Relaxed structures from a DFT study of Pb substituting for Au at the Σ7 (321)[-111] symmetric tilt grain boundary in fcc Au; one Pb atom per 0.32 nm² of boundary, pulled along its normal at 0 K with the lateral lattice held, 44-site bicrystal 5.1 Å across at its narrowest with boundaries 12 Å apart

They can include metastable forms, forms that only their symmetry keeps from distorting, and reference structures, such as a clean host or a free molecule. Many lattices were held, and may come from another functional. Learned potentials proposed many of the starting structures, and made any amorphous part.

A periodic cell (42 Au and 2 Pb atoms), relaxed in r2SCAN with the lattice held, which leaves a compressive stress of 3.9 GPa along z:
44
Lattice="4.7654 4.4576 0 -2.3827 4.4576 0 0 0 24.8526" pbc="T T T"
Au 3.612 5.758 0.572
Au 1.132 7.396 1.092
Au 1.133 4.382 1.673
Au 1.199 1.556 2.043
Au -1.235 3.209 2.653
Au 3.583 4.805 3.247
Au 1.181 6.361 3.77
Au 1.189 3.484 4.319
Au -1.174 5.097 4.838
Au -1.177 2.229 5.392
Au 3.586 3.82 5.94
Au 1.223 5.432 6.464
Au 1.228 2.555 7.01
Au -1.172 4.114 7.532
Au 3.646 5.706 8.132
Au 1.207 7.355 8.728
Au 1.277 4.532 9.113
Au 1.278 1.525 9.691
Au -1.218 3.168 10.203
Au 1.21 3.483 11.608
Pb 3.848 4.91 11.588
Au 1.133 6.302 11.613
Au -1.238 3.159 12.998
Au 1.242 1.52 13.518
Au 1.241 4.535 14.1
Au 1.175 7.361 14.469
Au 3.609 5.707 15.079
Au -1.209 4.112 15.673
Au 1.192 2.556 16.196
Au 1.185 5.432 16.745
Au 3.548 3.819 17.264
Au 3.551 6.688 17.818
Au -1.212 5.097 18.366
Au 1.151 3.484 18.89
Au 1.145 6.361 19.436
Au 3.546 4.803 19.958
Au -1.271 3.211 20.558
Au 1.167 1.56 21.155
Au 1.098 4.384 21.54
Au 1.097 7.391 22.117
Au 3.592 5.749 22.629
Au 1.24 2.614 24.039
Pb -1.474 4.007 24.014
Au 1.165 5.434 24.035

A periodic cell (42 Au and 2 Pb atoms), relaxed in r2SCAN with the lattice held, which leaves a tensile stress of 1.3 GPa along z:
44
Lattice="4.7654 4.4576 0 -2.3827 4.4576 0 0 0 25.5981" pbc="T T T"
Au 3.711 5.701 0.587
Au 1.186 7.325 1.159
Au 1.188 4.378 1.717
Au 1.238 1.544 2.171
Au -1.184 3.177 2.733
Au 3.622 4.778 3.337
Au 1.213 6.341 3.908
Au 1.204 3.484 4.439
Au -1.167 5.084 5.004
Au -1.178 2.226 5.553
Au 3.578 3.829 6.097
Au 1.206 5.426 6.666
Au 1.196 2.569 7.197
Au -1.209 4.136 7.766
Au 3.6 5.738 8.374
Au 1.169 7.367 8.92
Au 1.228 4.537 9.392
Au 1.235 1.59 9.952
Au -1.318 3.217 10.51
Pb 3.782 4.966 11.933
Au 1.106 3.519 11.955
Au 1.033 6.336 11.978
Au -1.339 3.21 13.387
Au 1.189 1.585 13.958
Au 1.186 4.53 14.518
Au 1.136 7.364 14.971
Au 3.558 5.733 15.53
Au -1.251 4.132 16.138
Au 1.159 2.568 16.708
Au 1.167 5.425 17.239
Au 3.538 3.828 17.803
Au 3.549 6.684 18.352
Au -1.207 5.082 18.897
Au 1.164 3.485 19.466
Au 1.174 6.341 19.996
Au 3.58 4.775 20.564
Au -1.23 3.174 21.173
Au 1.202 1.545 21.721
Au 1.142 4.374 22.193
Au 1.136 7.323 22.751
Au 3.688 5.696 23.309
Pb -1.41 3.945 24.731
Au 1.341 2.576 24.778
Au 1.266 5.393 24.753

A periodic cell (42 Au and 2 Pb atoms), relaxed in r2SCAN with the lattice held, which leaves a tensile stress of 4.7 GPa along z:
44
Lattice="4.7654 4.4576 0 -2.3827 4.4576 0 0 0 26.3437" pbc="T T T"
Au 3.89 5.672 0.557
Au 1.473 7.284 1.228
Au 1.429 4.401 1.793
Au 1.429 1.527 2.28
Au -0.944 3.152 2.824
Au 3.844 4.75 3.424
Au 1.435 6.316 4.026
Au 1.411 3.469 4.563
Au -0.961 5.067 5.14
Au -0.981 2.207 5.721
Au 3.781 3.816 6.226
Au 1.408 5.389 6.843
Au 1.369 2.545 7.379
Au -1.024 4.165 7.978
Au 3.801 5.769 8.648
Au 1.348 7.353 9.028
Au 1.415 4.51 9.642
Au 1.498 1.66 10.281
Au -1.286 3.325 10.759
Pb 3.7 5.025 12.085
Au 1.015 3.604 12.295
Au 0.865 6.389 12.679
Au -1.508 3.246 13.728
Au 0.91 1.635 14.399
Au 0.954 4.52 14.964
Au 0.953 7.392 15.449
Au 3.326 5.768 15.994
Au -1.463 4.169 16.595
Au 0.946 2.604 17.198
Au 0.969 5.453 17.734
Au 3.341 3.855 18.31
Au 3.36 6.715 18.893
Au -1.403 5.105 19.397
Au 0.97 3.536 20.012
Au 1.009 6.381 20.55
Au 3.4 4.76 21.15
Au -1.429 3.153 21.829
Au 1.027 1.573 22.193
Au 0.96 4.417 22.809
Au 0.869 7.263 23.458
Au 3.672 5.594 23.934
Pb -1.315 3.893 25.256
Au 1.369 5.313 25.464
Au 1.519 2.527 25.858

A periodic cell (42 Au and 2 Pb atoms), relaxed in r2SCAN with the lattice held, which leaves a tensile stress of 7.0 GPa along z:
44
Lattice="4.7654 4.4576 0 -2.3827 4.4576 0 0 0 27.0893" pbc="T T T"
Au 3.917 5.705 0.588
Au 1.547 7.311 1.294
Au 1.483 4.449 1.844
Au 1.459 1.565 2.383
Au -0.892 3.187 2.936
Au 3.884 4.765 3.545
Au 1.479 6.334 4.144
Au 1.455 3.492 4.684
Au -0.923 5.084 5.28
Au -0.941 2.207 5.876
Au 3.81 3.809 6.395
Au 1.437 5.379 7.026
Au 1.403 2.539 7.579
Au -0.986 4.165 8.146
Au 3.839 5.746 8.853
Au 1.396 7.331 9.243
Au 1.456 4.5 9.912
Au 1.568 1.697 10.616
Au -1.185 3.338 10.928
Pb 3.734 5.007 12.397
Au 0.976 3.651 12.649
Au 0.799 6.422 13.173
Au -1.534 3.219 14.132
Au 0.835 1.611 14.84
Au 0.901 4.474 15.39
Au 0.924 7.359 15.929
Au 3.276 5.737 16.481
Au -1.5 4.158 17.091
Au 0.905 2.59 17.689
Au 0.929 5.432 18.23
Au 3.306 3.84 18.827
Au 3.326 6.716 19.423
Au -1.427 5.116 19.941
Au 0.947 3.544 20.572
Au 0.981 6.383 21.124
Au 3.372 4.757 21.692
Au -1.452 3.176 22.399
Au 0.99 1.589 22.791
Au 0.932 4.422 23.457
Au 0.82 7.226 24.16
Au 3.571 5.585 24.475
Pb -1.351 3.915 25.943
Au 1.407 5.271 26.194
Au 1.583 2.501 26.716

A periodic cell (42 Au and 2 Pb atoms), relaxed in r2SCAN with the lattice held, which leaves a tensile stress of 5.7 GPa along z:
44
Lattice="4.7654 4.4576 0 -2.3827 4.4576 0 0 0 27.8349" pbc="T T T"
Au 0.099 0.737 0.846
Au 2.46 6.798 1.442
Au 2.457 3.901 1.999
Au 0.058 5.478 2.464
Au 0.08 2.67 3.114
Au 2.477 8.683 3.698
Au 2.446 5.806 4.279
Au 2.441 2.936 4.811
Au 0.053 4.543 5.412
Au 0.051 1.641 5.974
Au 2.394 7.699 6.565
Au 2.399 4.816 7.105
Au 0.025 6.396 7.761
Au 0.006 3.552 8.223
Au 0.058 0.658 8.899
Au 2.445 6.738 9.449
Au 2.463 3.896 9.947
Au 0.121 2.602 10.939
Au 0.29 5.649 10.99
Pb 2.917 5.596 12.83
Au -0.023 4.024 13.276
Au 2.458 2.431 13.584
Au 2.294 8.184 14.763
Au -0.067 2.123 15.359
Au -0.063 5.02 15.917
Au 2.335 3.443 16.381
Au 2.314 6.251 17.031
Au -0.082 0.238 17.615
Au -0.052 3.115 18.196
Au -0.047 5.986 18.728
Au 2.341 4.38 19.329
Au 2.344 7.281 19.891
Au 0.001 1.223 20.482
Au -0.003 4.106 21.021
Au 2.37 2.526 21.677
Au 2.389 5.37 22.141
Au 2.337 8.264 22.815
Au -0.051 2.184 23.365
Au -0.067 5.026 23.862
Au 2.101 3.271 24.909
Au 2.273 6.321 24.857
Pb -0.525 3.325 26.747
Au 2.416 4.898 27.193
Au -0.065 6.49 27.503

A periodic cell (42 Au and 2 Pb atoms), relaxed in r2SCAN with the lattice held, which leaves a tensile stress of 6.7 GPa along z:
44
Lattice="4.7654 4.4576 0 -2.3827 4.4576 0 0 0 28.5805" pbc="T T T"
Au -0.08 0.789 0.947
Au 2.285 6.851 1.508
Au 2.273 3.988 2.059
Au -0.124 5.549 2.582
Au -0.095 2.734 3.225
Au 2.292 8.729 3.796
Au 2.26 5.86 4.389
Au 2.261 3.001 4.923
Au -0.142 4.595 5.54
Au -0.149 1.686 6.09
Au 2.205 7.742 6.708
Au 2.189 4.854 7.254
Au -0.181 6.428 7.877
Au -0.195 3.586 8.402
Au -0.166 0.717 9.036
Au 2.259 6.776 9.614
Au 2.272 3.862 10.095
Au -0.039 2.643 11.144
Au 0.452 5.751 11.507
Pb 3.04 5.659 13.227
Au 0.096 3.917 13.617
Au 0.238 6.81 14.118
Au 2.476 8.132 15.237
Au 0.11 2.071 15.799
Au 0.122 4.934 16.35
Au 2.52 3.373 16.872
Au 2.491 6.187 17.515
Au 0.104 0.192 18.086
Au 0.136 3.062 18.679
Au 0.134 5.921 19.212
Au 2.538 4.327 19.83
Au 2.544 7.236 20.379
Au 0.19 1.18 20.997
Au 0.206 4.069 21.542
Au 2.574 2.495 22.166
Au 2.588 5.337 22.691
Au 2.558 8.207 23.323
Au 0.132 2.148 23.902
Au 0.119 5.062 24.385
Au 2.429 6.283 25.432
Au 1.941 3.175 25.794
Pb -0.645 3.264 27.515
Au 2.301 5.007 27.906
Au 2.156 2.113 28.406

A periodic cell (42 Au and 2 Pb atoms), relaxed in r2SCAN with the lattice held, which leaves a tensile stress of 5.7 GPa along z:
44
Lattice="4.7654 4.4576 0 -2.3827 4.4576 0 0 0 29.326" pbc="T T T"
Au -0.324 0.736 1.161
Au 2.057 6.83 1.666
Au 2.066 4.014 2.259
Au -0.342 5.581 2.656
Au -0.288 2.762 3.353
Au 4.492 4.287 3.956
Au 2.061 5.872 4.519
Au 2.082 2.994 5.07
Au -0.323 4.588 5.665
Au -0.319 1.704 6.208
Au 2.055 7.764 6.849
Au 2.056 4.896 7.323
Au 2.074 1.954 7.952
Au -0.347 3.585 8.528
Au -0.264 0.757 9.187
Au 2.133 6.783 9.807
Au 2.138 3.843 10.003
Au -0.217 2.873 11.295
Au 1.227 5.372 12.064
Pb 3.719 5.54 13.625
Au 0.084 3.756 13.981
Au 1.033 6.349 14.649
Au 2.717 8.189 15.826
Au 0.33 2.093 16.34
Au 0.327 4.911 16.923
Au 2.735 3.339 17.321
Au 2.679 6.158 18.021
Au -2.099 4.633 18.623
Au 0.332 3.05 19.185
Au 0.31 5.924 19.737
Au 2.715 4.33 20.333
Au 2.712 7.214 20.874
Au 0.339 1.154 21.514
Au 0.337 4.021 21.99
Au 0.321 6.961 22.621
Au 2.744 5.329 23.193
Au 2.663 8.157 23.853
Au 0.269 2.13 24.468
Au 0.262 5.071 24.673
Au 2.618 6.046 25.959
Au 1.186 3.532 26.724
Pb -1.304 3.372 28.291
Au 2.314 5.16 28.64
Au 1.388 2.557 29.313

A periodic cell (42 Au and 2 Pb atoms), relaxed in r2SCAN with the lattice held, which leaves a tensile stress of 6.6 GPa along z:
44
Lattice="4.7654 4.4576 0 -2.3827 4.4576 0 0 0 27.4621" pbc="T T T"
Au 3.905 5.642 0.704
Au 1.558 7.243 1.331
Au 1.48 4.383 1.862
Au 1.47 1.499 2.469
Au -0.886 3.127 3.005
Au 3.876 4.682 3.609
Au 1.484 6.265 4.195
Au 1.463 3.427 4.733
Au -0.915 5.017 5.327
Au -0.926 2.11 5.901
Au 3.796 3.709 6.464
Au 1.431 5.292 7.092
Au 1.437 2.456 7.699
Au -0.965 4.066 8.107
Au 3.863 5.625 8.831
Au 1.48 7.225 9.357
Au 1.609 4.403 10.072
Au -0.931 3.251 10.817
Au -0.562 6.098 11.015
Pb 3.826 5.078 12.583
Au 0.914 3.772 12.835
Au 0.844 6.581 13.454
Au -1.51 3.287 14.431
Au 0.837 1.686 15.059
Au 0.915 4.547 15.589
Au 0.926 7.43 16.194
Au 3.282 5.802 16.732
Au -1.482 4.247 17.337
Au 0.911 2.667 17.923
Au 0.932 5.505 18.46
Au 3.308 3.915 19.057
Au 3.32 6.822 19.631
Au -1.403 5.223 20.191
Au 0.961 3.64 20.821
Au 0.954 6.474 21.43
Au 3.356 4.866 21.836
Au -1.472 3.307 22.56
Au 0.908 1.707 23.087
Au 0.777 4.528 23.808
Au 3.315 5.681 24.543
Au 2.948 2.833 24.751
Pb -1.432 3.851 26.315
Au 1.48 5.156 26.57
Au 1.55 2.347 27.192

A periodic cell (42 Au and 2 Pb atoms), relaxed in r2SCAN with the lattice held, which leaves a tensile stress of 7.0 GPa along z:
44
Lattice="4.7654 4.4576 0 -2.3827 4.4576 0 0 0 27.2757" pbc="T T T"
Au 3.915 5.711 0.629
Au 1.555 7.311 1.307
Au 1.49 4.446 1.849
Au 1.468 1.564 2.409
Au -0.884 3.189 2.962
Au 3.887 4.757 3.573
Au 1.486 6.327 4.164
Au 1.464 3.485 4.704
Au -0.912 5.077 5.301
Au -0.929 2.188 5.89
Au 3.808 3.788 6.426
Au 1.442 5.364 7.058
Au 1.42 2.525 7.632
Au -0.972 4.145 8.127
Au 3.856 5.713 8.857
Au 1.427 7.312 9.298
Au 1.503 4.495 9.983
Au 1.639 1.709 10.764
Au -1.076 3.333 10.876
Pb 3.787 5.016 12.476
Au 0.945 3.705 12.748
Au 0.799 6.484 13.294
Au -1.533 3.217 14.274
Au 0.826 1.616 14.949
Au 0.892 4.481 15.491
Au 0.913 7.36 16.054
Au 3.266 5.735 16.605
Au -1.506 4.167 17.217
Au 0.894 2.595 17.807
Au 0.917 5.437 18.347
Au 3.292 3.845 18.945
Au 3.311 6.732 19.536
Au -1.428 5.133 20.069
Au 0.938 3.557 20.702
Au 0.962 6.398 21.273
Au 3.354 4.778 21.776
Au -1.473 3.21 22.504
Au 0.96 1.611 22.939
Au 0.887 4.429 23.622
Au 0.757 7.219 24.389
Au 3.472 5.593 24.53
Pb -1.401 3.914 26.114
Au 1.432 5.229 26.382
Au 1.584 2.451 26.925

A periodic cell (42 Au and 2 Pb atoms), relaxed in PBEsol with the lattice held, which leaves a compressive stress of 4.0 GPa along z:
44
Lattice="4.7135 4.4091 0 -2.3567 4.4091 0 0 0 24.5818" pbc="T T T"
Au 3.559 5.698 0.561
Au 1.115 7.318 1.062
Au 1.124 4.34 1.65
Au 1.181 1.541 2.007
Au -1.222 3.176 2.616
Au 3.54 4.75 3.207
Au 1.167 6.295 3.716
Au 1.174 3.441 4.265
Au -1.162 5.039 4.773
Au -1.165 2.202 5.325
Au 3.546 3.774 5.873
Au 1.211 5.371 6.382
Au 1.216 2.519 6.931
Au -1.156 4.066 7.44
Au 3.606 5.637 8.034
Au 1.2 7.268 8.634
Au 1.259 4.473 9.002
Au 1.267 1.5 9.586
Au -1.185 3.121 10.083
Au 1.211 3.446 11.473
Pb 3.818 4.845 11.458
Au 1.145 6.237 11.473
Au -1.199 3.114 12.852
Au 1.244 1.495 13.353
Au 1.235 4.473 13.941
Au 1.178 7.271 14.298
Au 3.581 5.637 14.906
Au -1.181 4.063 15.498
Au 1.192 2.517 16.007
Au 1.184 5.372 16.556
Au 3.52 3.774 17.063
Au 3.523 6.611 17.615
Au -1.188 5.039 18.164
Au 1.148 3.442 18.673
Au 1.142 6.295 19.222
Au 3.514 4.747 19.73
Au -1.248 3.176 20.325
Au 1.159 1.545 20.925
Au 1.099 4.34 21.293
Au 1.092 7.313 21.878
Au 3.544 5.692 22.373
Pb -1.459 3.968 23.749
Au 1.214 2.575 23.764
Au 1.148 5.366 23.764

A periodic cell (42 Au and 2 Pb atoms), relaxed in PBEsol with the lattice held, which leaves a tensile stress of 1.7 GPa along z:
44
Lattice="4.7135 4.4091 0 -2.3567 4.4091 0 0 0 25.3193" pbc="T T T"
Au 3.641 5.651 0.581
Au 1.154 7.252 1.125
Au 1.161 4.331 1.689
Au 1.209 1.53 2.128
Au -1.19 3.145 2.702
Au 3.561 4.726 3.297
Au 1.18 6.279 3.849
Au 1.175 3.447 4.384
Au -1.171 5.032 4.934
Au 3.532 6.614 5.483
Au 3.522 3.787 6.03
Au 1.177 5.371 6.582
Au 1.171 2.541 7.116
Au -1.21 4.094 7.669
Au 3.542 5.674 8.264
Au 1.143 7.288 8.834
Au 1.192 4.487 9.279
Au 1.2 1.567 9.841
Au -1.293 3.169 10.384
Au 1.099 3.485 11.813
Pb 3.748 4.902 11.806
Au 1.04 6.278 11.821
Au -1.299 3.166 13.24
Au 1.186 1.565 13.786
Au 1.179 4.486 14.348
Au 1.132 7.288 14.787
Au 3.529 5.673 15.361
Au -1.222 4.091 15.957
Au 1.16 2.54 16.51
Au 1.165 5.371 17.043
Au 3.511 3.786 17.594
Au 3.522 6.613 18.143
Au -1.182 5.031 18.691
Au 1.164 3.446 19.242
Au 1.17 6.277 19.776
Au 3.552 4.724 20.329
Au -1.2 3.143 20.926
Au 1.2 1.53 21.494
Au 1.151 4.329 21.939
Au 1.143 7.249 22.501
Au 3.636 5.647 23.044
Au 1.303 2.537 24.479
Pb -1.405 3.914 24.467
Au 1.244 5.33 24.474

A periodic cell (42 Au and 2 Pb atoms), relaxed in PBEsol with the lattice held, which leaves a tensile stress of 5.9 GPa along z:
44
Lattice="4.7135 4.4091 0 -2.3567 4.4091 0 0 0 26.0567" pbc="T T T"
Au 3.694 5.648 0.618
Au 1.178 7.229 1.189
Au 1.189 4.348 1.729
Au 1.226 1.542 2.248
Au -1.162 3.143 2.796
Au 3.579 4.719 3.397
Au 1.196 6.277 3.98
Au 1.182 3.458 4.507
Au -1.17 5.033 5.094
Au 3.529 6.614 5.643
Au 3.514 3.786 6.192
Au 1.163 5.36 6.78
Au 1.148 2.542 7.308
Au -1.233 4.099 7.891
Au 3.506 5.673 8.49
Au 1.117 7.275 9.037
Au 1.156 4.472 9.566
Au 1.165 1.591 10.098
Au -1.351 3.172 10.665
Au 1.025 3.474 12.163
Pb 3.722 4.907 12.15
Au 0.979 6.271 12.164
Au -1.36 3.159 13.645
Au 1.158 1.577 14.216
Au 1.147 4.457 14.761
Au 1.11 7.262 15.276
Au 3.5 5.662 15.824
Au -1.242 4.087 16.425
Au 1.143 2.53 17.009
Au 1.159 5.349 17.537
Au 3.509 3.774 18.123
Au 3.525 6.602 18.672
Au -1.173 5.023 19.222
Au 1.178 3.45 19.81
Au 1.192 6.268 20.337
Au 3.576 4.712 20.918
Au -1.165 3.137 21.518
Au 1.225 1.535 22.068
Au 1.186 4.339 22.593
Au 1.178 7.223 23.125
Au 3.691 5.642 23.695
Au 1.356 2.543 25.184
Pb -1.385 3.904 25.184
Au 1.311 5.341 25.188

A periodic cell (42 Au and 2 Pb atoms), relaxed in PBEsol with the lattice held, which leaves a tensile stress of 8.3 GPa along z:
44
Lattice="4.7135 4.4091 0 -2.3567 4.4091 0 0 0 26.7942" pbc="T T T"
Au 3.542 5.572 0.779
Au 0.94 7.163 1.193
Au 0.981 4.339 1.765
Au 1.04 1.543 2.427
Au -1.359 3.122 2.903
Au 3.376 4.671 3.528
Au 1.01 6.264 4.113
Au 0.985 3.453 4.652
Au -1.372 5.009 5.265
Au 3.331 6.587 5.795
Au 3.309 3.751 6.38
Au 0.958 5.325 6.966
Au 0.939 2.505 7.506
Au -1.446 4.059 8.093
Au 3.281 5.628 8.696
Au 0.938 7.228 9.26
Au 0.926 4.383 9.779
Au 0.888 1.542 10.328
Au -1.489 3.124 10.985
Au 0.845 6.268 12.034
Au 0.961 3.501 12.481
Pb 3.689 4.894 12.719
Au -1.201 3.231 14.182
Au 1.398 1.641 14.588
Au 1.356 4.463 15.167
Au 1.297 7.259 15.824
Au 3.698 5.679 16.301
Au -1.039 4.131 16.93
Au 1.328 2.537 17.511
Au 1.353 5.349 18.051
Au 3.709 3.792 18.665
Au -0.993 2.213 19.195
Au -0.972 5.05 19.779
Au 1.378 3.476 20.366
Au 1.398 6.296 20.905
Au 3.782 4.742 21.493
Au -0.945 3.173 22.096
Au 1.397 1.574 22.661
Au 1.41 4.419 23.178
Au 1.446 7.262 23.725
Au 3.826 5.679 24.387
Au 1.49 2.541 25.437
Au 1.375 5.31 25.876
Pb -1.35 3.91 26.117

A periodic cell (42 Au and 2 Pb atoms), relaxed in PBEsol with the lattice held, which leaves a tensile stress of 9.3 GPa along z:
44
Lattice="4.7135 4.4091 0 -2.3567 4.4091 0 0 0 27.5317" pbc="T T T"
Au 3.424 5.51 0.983
Au 0.993 7.097 1.359
Au 0.935 4.248 1.734
Au 1.038 1.488 2.523
Au -1.304 3.075 3.083
Au 3.398 4.577 3.702
Au 1.033 6.16 4.243
Au 1.028 3.353 4.813
Au -1.33 4.91 5.427
Au 3.358 6.475 5.962
Au 3.34 3.629 6.556
Au 0.985 5.197 7.152
Au 0.96 2.375 7.706
Au -1.413 3.937 8.283
Au 3.302 5.486 8.882
Au 0.963 7.081 9.432
Au 0.951 4.224 10.033
Au 0.9 1.406 10.573
Au -1.449 2.997 11.175
Au 0.902 6.165 12.176
Au 0.936 3.351 12.81
Pb 3.742 4.783 13.078
Au -1.08 3.296 14.751
Au 1.347 1.709 15.134
Au 1.409 4.561 15.495
Au 1.306 7.317 16.289
Au 3.647 5.729 16.852
Au -1.054 4.227 17.471
Au 1.313 2.644 18.012
Au 1.316 5.452 18.581
Au 3.675 3.893 19.195
Au -1.012 2.329 19.73
Au -0.995 5.172 20.324
Au 1.361 3.606 20.919
Au 1.385 6.426 21.473
Au 3.758 4.864 22.051
Au -0.957 3.313 22.65
Au 1.383 1.719 23.198
Au 1.394 4.573 23.8
Au 1.446 7.393 24.34
Au 3.796 5.802 24.944
Au 1.445 2.631 25.944
Au 1.408 5.444 26.576
Pb -1.398 4.014 26.842

A periodic cell (42 Au and 2 Pb atoms), relaxed in PBEsol with the lattice held, which leaves a tensile stress of 9.8 GPa along z:
44
Lattice="4.7135 4.4091 0 -2.3567 4.4091 0 0 0 28.2691" pbc="T T T"
Au 3.161 4.163 0.961
Au 0.831 5.73 1.381
Au 0.89 2.968 2.24
Au -1.501 4.545 2.597
Au 3.222 6.112 3.147
Au 3.291 3.299 3.847
Au 0.871 4.882 4.405
Au 0.863 2.013 5.028
Au -1.484 3.565 5.57
Au 3.204 5.139 6.158
Au 0.837 6.69 6.723
Au 0.822 3.853 7.338
Au 0.813 1.018 7.898
Au 3.145 6.982 8.482
Au 3.143 4.101 9.056
Au 0.815 5.713 9.683
Au 0.784 2.881 10.238
Au -1.569 4.451 10.753
Au 3.109 5.99 11.359
Au 0.863 4.713 12.599
Au 0.863 1.898 12.943
Pb 1.39 7.876 13.29
Au -0.825 4.636 15.103
Au 1.513 3.074 15.503
Au 1.451 5.833 16.374
Au 3.84 4.254 16.735
Au -0.881 2.687 17.283
Au -0.949 5.501 17.982
Au 1.47 3.916 18.539
Au 1.478 6.783 19.163
Au 3.826 5.232 19.705
Au -0.862 3.657 20.293
Au 1.505 2.105 20.858
Au 1.521 4.942 21.473
Au 1.531 7.775 22.032
Au -0.801 1.809 22.618
Au -0.798 4.689 23.192
Au 1.533 3.079 23.815
Au 1.562 5.91 24.373
Au 3.918 4.338 24.89
Au -0.759 2.799 25.494
Au 1.493 4.073 26.724
Au 1.491 6.888 27.085
Pb 0.966 0.916 27.422

A periodic cell (42 Au and 2 Pb atoms), relaxed in PBEsol with the lattice held, which leaves a tensile stress of 8.1 GPa along z:
44
Lattice="4.7135 4.4091 0 -2.3567 4.4091 0 0 0 29.0066" pbc="T T T"
Au 0.816 5.339 0.917
Au 3.537 4.049 1.222
Au 1.292 2.774 2.259
Au -1.058 4.333 2.755
Au 3.697 5.924 3.333
Au 1.365 7.486 3.927
Au 1.357 4.67 4.456
Au 1.375 1.824 5.075
Au -0.994 3.387 5.632
Au 3.709 4.968 6.221
Au 1.35 6.524 6.764
Au 1.342 3.695 7.35
Au -1 5.272 7.915
Au -1.033 2.426 8.481
Au 3.691 3.952 9.067
Au 1.382 5.566 9.727
Au 1.36 2.733 10.182
Au -0.992 4.342 10.753
Au 3.728 5.937 11.268
Au 2.241 3.991 12.483
Au 1.082 1.572 13.178
Pb 2.523 7.699 13.517
Au 2.443 3 15.095
Au -1.537 5.173 15.951
Au 0.836 6.002 17.289
Au 3.217 4.465 17.439
Au -1.534 2.898 18.177
Au 0.77 1.287 18.761
Au 0.842 4.1 19.325
Au 0.821 6.988 19.975
Au 3.187 5.42 20.457
Au -1.492 3.855 21.075
Au 0.861 2.301 21.63
Au 0.902 5.14 22.246
Au 3.256 3.57 22.774
Au 3.292 6.419 23.357
Au -1.417 4.884 23.928
Au 0.928 3.271 24.55
Au 0.94 6.136 25.085
Au 3.318 4.563 25.612
Au -1.369 2.986 26.182
Au 0.898 4.279 27.305
Au 1 7.153 27.79
Pb 0.527 1.088 28.161

A periodic cell (42 Au and 2 Pb atoms), relaxed in PBEsol with the lattice held, which leaves a tensile stress of 8.1 GPa along z:
44
Lattice="4.7135 4.4091 0 -2.3567 4.4091 0 0 0 29.744" pbc="T T T"
Au 0.229 5.447 0.572
Au 1.603 7.983 1.364
Au 1.741 2.495 2.7
Au -0.634 3.991 2.824
Au -0.572 1.131 3.542
Au 1.857 7.13 4.143
Au 1.839 4.328 4.771
Au -0.488 5.815 5.359
Au -0.5 2.966 5.832
Au 4.231 4.534 6.462
Au 1.876 6.102 7.062
Au 1.867 3.239 7.593
Au -0.482 4.769 8.183
Au -0.499 1.936 8.731
Au 1.911 7.897 9.384
Au 1.919 5.063 9.939
Au 1.916 2.194 10.384
Au -0.381 3.802 11.124
Au -0.376 0.97 11.529
Au 2.19 3.96 12.597
Au -0.001 2.738 13.756
Pb 2.257 8.707 14.387
Au 2.111 3.484 15.436
Au -0.002 2.031 16.523
Au 0.396 6.476 17.733
Au 2.805 4.85 17.881
Au 2.863 7.543 18.679
Au 0.437 1.509 19.261
Au 0.528 4.393 19.721
Au 2.857 2.825 20.458
Au 2.86 5.63 20.973
Au -1.791 4.075 21.53
Au 0.556 2.517 22.101
Au 0.591 5.329 22.717
Au 2.972 3.741 23.266
Au 2.999 6.581 23.827
Au 0.647 0.636 24.41
Au 0.648 3.429 25.007
Au 0.653 6.277 25.573
Au 3.031 4.667 26.121
Au -1.634 3.091 26.619
Au 0.606 4.438 27.749
Au 0.88 7.296 28.392
Pb 0.14 0.96 28.713

A periodic cell (42 Au and 2 Pb atoms), relaxed in PBEsol with the lattice held, which leaves a tensile stress of 8.4 GPa along z:
44
Lattice="4.7135 4.4091 0 -2.3567 4.4091 0 0 0 30.4815" pbc="T T T"
Au 0.283 5.114 0.544
Au 2.373 6.701 1.583
Au 2.171 2.03 2.922
Au -0.268 3.628 2.997
Au -0.219 0.944 3.93
Au 2.18 6.943 4.413
Au 2.095 4.086 4.909
Au -0.197 5.664 5.662
Au -0.226 2.853 6.163
Au 4.454 4.391 6.717
Au 2.102 5.972 7.313
Au 2.09 3.15 7.877
Au -0.292 4.702 8.488
Au -0.322 1.862 8.997
Au 2.068 7.852 9.662
Au 2.064 5.028 10.207
Au 2.049 2.18 10.688
Au -0.271 3.792 11.394
Au -0.274 0.969 11.821
Au 2.237 4.007 12.901
Au 0.018 2.818 14.059
Pb 4.588 4.391 14.703
Au 2.05 3.671 15.785
Au -0.043 2.094 16.828
Au 2.604 5.157 18.242
Au 0.166 6.757 18.163
Au 2.561 7.843 19.164
Au 0.16 1.843 19.655
Au 0.244 4.7 20.149
Au 2.538 3.125 20.902
Au 2.564 5.935 21.402
Au -2.117 4.396 21.956
Au 0.235 2.814 22.551
Au 0.247 5.636 23.116
Au 2.628 4.084 23.728
Au 2.658 6.925 24.236
Au 0.267 0.935 24.9
Au 0.271 3.76 25.446
Au 0.285 6.608 25.927
Au 2.604 4.995 26.634
Au 2.608 7.819 27.059
Au 0.096 4.783 28.14
Au 2.314 5.972 29.298
Pb -2.256 4.4 29.939

A periodic cell (42 Au and 2 Pb atoms), relaxed in PBEsol with the lattice held, which leaves a tensile stress of 9.7 GPa along z:
44
Lattice="4.7135 4.4091 0 -2.3567 4.4091 0 0 0 31.219" pbc="T T T"
Au 0.239 5.168 0.578
Au 2.296 6.809 1.575
Au -0.287 3.583 3.021
Au -0.133 6.403 3.047
Au -0.117 0.935 4.142
Au 2.254 6.901 4.511
Au 2.192 4.045 5.08
Au -0.085 5.643 5.819
Au -0.141 2.826 6.345
Au 4.555 4.35 6.901
Au 2.198 5.929 7.497
Au 2.184 3.103 8.075
Au -0.198 4.654 8.682
Au -0.239 1.811 9.21
Au 2.161 7.803 9.875
Au 2.147 4.967 10.428
Au 2.129 2.117 10.901
Au -0.181 3.731 11.648
Au -0.193 0.914 12.068
Au 2.314 3.946 13.144
Au 0.143 2.755 14.369
Pb 4.604 4.339 14.98
Au 2.096 3.621 16.19
Au 0.041 1.977 17.184
Au 2.624 5.205 18.628
Au 2.467 2.384 18.661
Au 2.451 7.851 19.755
Au 0.079 1.886 20.123
Au 0.138 4.743 20.697
Au 2.416 3.146 21.431
Au 2.472 5.963 21.958
Au -2.225 4.439 22.514
Au 0.132 2.86 23.111
Au 0.147 5.687 23.689
Au 2.529 4.136 24.295
Au 2.57 6.98 24.823
Au 0.171 0.987 25.488
Au 0.186 3.821 26.041
Au 0.204 6.672 26.515
Au 2.515 5.059 27.259
Au 2.528 7.875 27.679
Au 0.022 4.843 28.756
Au 2.195 6.034 29.98
Pb -2.269 4.45 30.592
